Calculated properties

amorphous 2:1:3 indium-gallium-zinc oxide, nearest metal to an H on metal at interstitial H (charge -1); r2SCAN ΔSCF (remark: not checked against measurements; a learned potential made the glass; some sites include a lasting rearrangement of the glass; most sites probably have a lower form); scatter (1σ) of the core-level Ga 2p binding-energy shift (over 5 sites where that is Ga) 0.27 eV; scatter (1σ) of the core-level In 3d binding-energy shift (over 6 sites where that is In) 0.12 eV